Simulation summary

| Crystal | Symmetry | Case | Functional | Remark | Result |
|---|---|---|---|---|---|
| CdTe (F-43m) with Na replacing 3.12% of the Cd atoms (4.5×10²⁰ cm⁻³) | - | without spin-orbit coupling, r2SCAN+rVV10 cell size and shape kept as before doping, periodically spaced neutral dopants | DFT (r2SCAN) | not checked against measurements | doped-to-undoped band velocity ratio at the Fermi surface, corrected for supercell band folding 0.94; spectral weight of the unfolded band at the Fermi surface 93 %; Na band character at EF 0.1 %; contribution of the replaced host atom to the band at the Fermi surface before doping 0.5 % |
| TaP (tantalum monophosphide) | I4_1md | free-standing 1.14 nm thick (001) film, 8 atomic layers thick, inequivalent surfaces, Ta-terminated top covered by an ordered nitrogen overlayer at 9 atoms nm⁻², T = 300 K, current ∥ the less conductive in-plane ⟨100⟩ axis | PBEsol + non-self-consistent spin-orbit coupling on rescaled r2SCAN geometries | not checked against measurements; for the clean film: functionals differ widely on its moments | ballistic conductance normalized to the clean-film value in the same crystallographic direction 0.787 |
| Rh(cod)* ⟶ Rh(cyclo[CCH2CH2CHCHCH2CH2CH])* + H* over rhodium(100) | - | cod: 1,5-cyclooctadiene | RPBE//rev-vdW-DF2 | this method puts whole depositions too far uphill | reaction energy for separately adsorbed reactants and products 0.41 eV |
| HfSiO4 (hafnium orthosilicate) | I4_1/amd | B-P pair (B_{Si}–P_{Si}), ground-state structure at each charge state q | HSEsol | not checked against measurements | relaxation volume ΔV_rel of the 0 charge state -8.7 Å³; rate of change of formation energy with (001) in-plane biaxial tensile strain at charge 0 93 meV/%; dE_f/dε for uniaxial stress ∥ [100] (ε > 0 in tension, q = 0, min. over orientations) 42 meV/%; strain sensitivity of the defect formation energy under [100] uniaxial tensile stress, signed maximum over orientations (q = 0) 46 meV/% |
| amorphous In-Ga-Zn oxide (In:Ga:Zn = 2:3:1) | - | O atom (neighbours Zn at 2.06 Å (which has 5 O), In at 2.14 Å (5 O), In at 2.17 Å (6 O), In at 2.30 Å (6 O)), defect-free, quenched sample 8, 1 eV broadening, energy scale calibrated to ZnO's measured peak | LAK with a full core hole on r2SCAN geometries | not checked against measurements; a learned potential made the glass | O K-edge XANES peak height (absolute cross section, peak 1 of 3) 1.27 Mb; absolute height of the 2nd of 3 peaks in the oxygen K-edge absorption spectrum 0.65 Mb; photoabsorption cross-section σ at the 3rd of 3 O K-edge peaks 0.37 Mb |
| CuAu-type In0.5Ga0.5As | - | Pd dopant on a Ga site, ordered alloy, ground-state structure in each charge state | DD-r2SCAN | the spin is unsure; not checked against measurements | trap level Et − Ev (0/-) 0.39 eV; shift per unit pressure of the (0/-1) defect level measured from the valence band edge, ET − EV 0 meV/GPa; pressure coefficient of the (0/-1) transition level relative to the conduction band, as depth below the CBM 100 meV/GPa |
| amorphous Y2O3 network | - | reaction Y-O + HCl → Y-Cl + H-O of one molecule with one Y-O bond, one typical site: 2.22 Å bond, attacked Y with 6 O neighbors, leaving O with 4 Y neighbors, angles to the bond 104°, 106° and 135° | r2SCAN+rVV10 | a learned potential made the glass; other bonds change too; the molecule falls apart with no barrier; the attacked bond doesn't fully break; counted from a lower form of the glass | ZPE-corrected minus uncorrected reaction energy (both measured from the free gas and the empty glass) 0.16 eV |
| interstitial H near the interface of Al2O3 on 4H-SiC(0001) | - | 0.4 Å into the amorphous Al2O3 from interface 2, the C face, (000-1), of 4H-SiC against Al2O3, bonded to 1 C at charge +1, bonded to 1 C at charge -1 | HISS | one site in one model; a metastable level in HSE06; the H stays a proton, with its electrons on the stack's own atoms; the same calculation in HSE06 missed its lab check | Fermi level above the 4H-SiC VBM at which charge states +1 and 0 have equal formation energy 2.80 eV |
| amorphous Ta2O5 with 4.7 OH groups/nm² | - | Ta atom (in Cl4Ta; bonded to 4 Cl, and to O of the surface) of the adsorbed product of the step O-H* + TaCl5 → O-TaCl4* + HCl, coverage = 0.79/nm2 | HSE06 ΔSCF on r2SCAN+rVV10 geometries | its lab check passed, but had no case like this; one small patch, and a learned potential made the glass; the surface is metastable, as it has a lower form; its calibration, in a metal, may not carry over; the product may have lower forms; less sure for a transition metal in a compound | BE(Ta 4f7/2) relative to E_vac of the surface prior to adsorption (single-line experimental calibration) 31.42 eV |
| Si (elemental silicon) | - | Ca interstitial, charge 0, spin 1, about C3v symmetry, nucleus: Si with 4 Si at 2.34 to 2.36 Å, 4.56 Å from the atom with the most spin, mean of 6 alike | r2SCAN on HSE06 geometries | probably depends on the cell's size | atomic spin population (Voronoi partitioning) 0.012 electrons |
| GaP (F-43m) with Mg replacing 3.12% of the Ga atoms (7.7×10²⁰ cm⁻³) | - | periodic neutral impurities, r2SCAN lattice of the undoped host, spin-orbit coupling neglected | TASK on r2SCAN geometries | the same calculation in HSE06 missed its lab check | hole optical mass 0.463 m₀; unscreened Drude plasma energy 1.52 eV |
| initially clean TiN(100) after adsorption of 16.8 S atoms per nm² | - | reaction 1/2 S2(g) → S(surface), 0.71 nm² slab cell | RPBE//r2SCAN+rVV10 | not checked against measurements; a rebuilt layer, which a real surface needn't reach; the slab may be too thin | integral reaction energy at this coverage, averaged from zero coverage -0.39 eV; ΔEr averaged over the coverage interval starting at 11.2 nm⁻² and ending at this coverage 0.16 eV |